Formula	Symmetry	System	Functional	Remark	Result
Ca2Pt3Zn	R-3m	-	r2SCAN	-	electrical resistivity at 300 K 15.0 micro-ohm cm
IrF4 (iridium tetrafluoride)	Fdd2, orthorhombic	at 600 K	r2SCAN	-	cutoff frequency for 50% of the phonon heat transport 38 1/cm; cutoff frequency for 90% of the phonon heat transport 90 1/cm
Cr2MnO8	P-3, trigonal	-	r2SCAN+U+rVV10	-	Cr–O nearest-neighbor distance 1.56 Å; Mn–O nearest-neighbor distance 1.87 Å
ZnC2O4·4H2O	P3_121, trigonal	-	r2SCAN+rVV10	-	mean force-constant self-term for Zn 171 N/m; mean force-constant self-term for H 263 N/m; mean force-constant self-term for C 885 N/m; mean force-constant self-term for O 500 N/m
ZrAgRbSeS2	P2_1/m, monoclinic	-	r2SCAN+rVV10	-	r.m.s. amplitude of vibration of rubidium parallel to the a axis at 298 K 0.134 Å; square root of the b-axis mean-square displacement of Rb at 298 K 0.123 Å; root-mean-square displacement of rubidium along the c axis at 298 K 0.146 Å; r.m.s. amplitude of vibration of silver parallel to the a axis at 298 K 0.156 Å; square root of the b-axis mean-square displacement of Ag at 298 K 0.119 Å; root-mean-square displacement of silver along the c axis at 298 K 0.128 Å
antiperovskite BiSr3N	-	n-type conduction	HSE06 with spin–orbit coupling	-	peak thermoelectric power factor per relaxation time at 300 K 4.7 ×10¹⁰ W/(m K² s); peak thermoelectric power factor per relaxation time at 600 K 14 ×10¹⁰ W/(m K² s); peak thermoelectric power factor per relaxation time at 900 K 29 ×10¹⁰ W/(m K² s)
ZrGeTeSe3	Cmc2_1, orthorhombic	hole carriers	r2SCAN with spin–orbit coupling	The undoped crystal's own electrons and holes change the coefficient by 10 μV/K or more up to 10¹⁸ per cm³ at 600 K and up to 10¹⁹ at 900 K, and the second set's often at heavier doping and lower temperature too. Those values hang on the gap, and on giving electrons and holes the same relaxation time. r2SCAN usually makes a gap too narrow. HSE06 gives these bands a gap of 0.86 eV	peak thermoelectric power factor per relaxation time at 300 K 3.3 ×10¹⁰ W/(m K² s); peak thermoelectric power factor per relaxation time at 600 K 8.6 ×10¹⁰ W/(m K² s); peak thermoelectric power factor per relaxation time at 900 K 15 ×10¹⁰ W/(m K² s)
ZnMg2Sb2	Ibam, orthorhombic	at 300 K	r2SCAN	metallic, and in good metals electrons carry most of the heat; the lattice part leaves out scattering by electrons, so may be too high	lattice contribution to the thermal conductivity along a within one grain of size 100 nm 1.1 W/mK; phonon thermal conductivity in the b direction inside one 100 nm grain 0.72 W/mK; lattice thermal conductivity κL of an individual 100 nm crystallite along the c axis 1.1 W/mK
Al4La	I4/mmm, tetragonal	-	r2SCAN	-	(s11 + s12) at T = 0 K 11.4 1/TPa; elastic compliance constant s13 at T = 0 K -5.79 1/TPa; elastic compliance constant s33 at T = 0 K 14.5 1/TPa
InSiS3	C2/m, monoclinic	-	r2SCAN+rVV10	-	phonon free energy Fph(50 K) 45 meV/atom; phonon free energy Fph(100 K) 42 meV/atom; phonon free energy Fph(200 K) 26 meV/atom; phonon free energy Fph(298 K) 2 meV/atom; phonon free energy Fph(600 K) -114 meV/atom; phonon free energy Fph(1000 K) -325 meV/atom
Sm2OSeF2	P6_3/m, hexagonal	at 600 K	r2SCAN	-	median free path ℓ of the phonons that carry heat 12 nm; median phonon group velocity (heat-carrying modes) 2.2 km s⁻¹; median relaxation time of heat-carrying phonons 5.7 ps
ZrO2 (zirconium oxide)	P4_2/nmc, tetragonal	at 300 K	r2SCAN	-	median free path ℓ of the phonons that carry heat 3.0 nm; median phonon group velocity (heat-carrying modes) 4.1 km s⁻¹; median relaxation time of heat-carrying phonons 0.90 ps
SnV4O12	C2	-	r2SCAN	-	upper limit of the phonon spectrum 1079 1/cm; highest long-wavelength LO phonon frequency ωLO 1075 1/cm; average phonon frequency ⟨ω⟩ 414 1/cm; equivalent Debye temperature for the first phonon frequency moment 794 K; largest phonon DOS gap 94 1/cm; phonon zero-point energy EZP 76.9 meV/atom
YKTe2	R-3m, rhombohedral	n-type conduction	HSE06 with spin–orbit coupling	-	peak thermoelectric power factor per relaxation time at 300 K 13 ×10¹⁰ W/(m K² s); peak thermoelectric power factor per relaxation time at 600 K 36 ×10¹⁰ W/(m K² s); peak thermoelectric power factor per relaxation time at 900 K 64 ×10¹⁰ W/(m K² s)
AlZnF5	Immm, orthorhombic	hole carriers	r2SCAN with spin–orbit coupling	The holes are so heavy that they may hop rather than move in bands, which the calculation assumes	Seebeck coefficient (1e+18 cm⁻³ doping, 300 K) 766 μV K⁻¹; Seebeck coefficient (1e+19 cm⁻³ doping, 300 K) 568 μV K⁻¹; Seebeck coefficient (1e+20 cm⁻³ doping, 300 K) 370 μV K⁻¹; Seebeck coefficient (1e+21 cm⁻³ doping, 300 K) 177 μV K⁻¹
IrCa4O6	R-3c, rhombohedral	-	r2SCAN	-	magnetisation μ0M 0.083 T; spin polarization at the Fermi level -100 %
Ag2BaGeSe2S2	C2, monoclinic	n-type conduction	HSE06 with spin–orbit coupling	-	Seebeck coefficient (1e+18 cm⁻³ doping, 300 K) -378 μV K⁻¹; Seebeck coefficient (1e+19 cm⁻³ doping, 300 K) -202 μV K⁻¹; Seebeck coefficient (1e+20 cm⁻³ doping, 300 K) -74 μV K⁻¹; Seebeck coefficient (1e+21 cm⁻³ doping, 300 K) -33 μV K⁻¹
VTa2O6	P-31m, trigonal	-	r2SCAN+U	-	percent expansion of the a axis for 1% volume expansion 0.16; percent change in lattice parameter c per 1% change in volume 0.69
AuCdRbS2	Pcca, orthorhombic	n-type conduction	r2SCAN with spin–orbit coupling	-	Seebeck coefficient (1e+18 cm⁻³ doping, 600 K) -533 μV K⁻¹; Seebeck coefficient (1e+19 cm⁻³ doping, 600 K) -336 μV K⁻¹; Seebeck coefficient (1e+20 cm⁻³ doping, 600 K) -157 μV K⁻¹; Seebeck coefficient (1e+21 cm⁻³ doping, 600 K) -52 μV K⁻¹
RbCO2N5	Cc, monoclinic	-	r2SCAN	-	total (electronic + ionic) dielectric constant 4.3
HfScAgS4	Imma, orthorhombic	-	r2SCAN with spin–orbit coupling	The undoped crystal's own electrons and holes change the coefficient by 10 μV/K or more up to 10¹⁸ per cm³ at 900 K, and the second set's often at heavier doping and lower temperature too. Those values hang on the gap, and on giving electrons and holes the same relaxation time. r2SCAN usually makes a gap too narrow. HSE06 gives these bands a gap of 1.55 eV	undoped conductivity σ divided by scattering time τ at 600 K 0.00034 ×10¹⁸ per Ω m s; undoped conductivity σ divided by scattering time τ at 900 K 0.017 ×10¹⁸ per Ω m s
AlScN2	Pmc2_1, orthorhombic	-	r2SCAN	-	dν/dP of the highest-wavenumber mode 7.2 cm-1/GPa; mode gamma of the highest-energy phonon 1.40; bulk modulus B 143 GPa
HfS2 (hafnium disulphide)	P2_1/m, monoclinic	-	r2SCAN	-	one-dimensional rms displacement of Hf atoms at 0 K 0.032 Å; one-dimensional rms displacement of S atoms at 0 K 0.048 Å
Ga3LaCaOS6	P2_1, monoclinic	-	r2SCAN	-	Raman shift of the strongest line 321 1/cm; area percentage of the strongest Raman peak 20; differential Raman cross section per unit volume of the strongest line 330 ×10⁻⁹ per cm per sr; total Raman scattering efficiency 1700 ×10⁻⁹ per cm per sr; mean ε∞ 5.08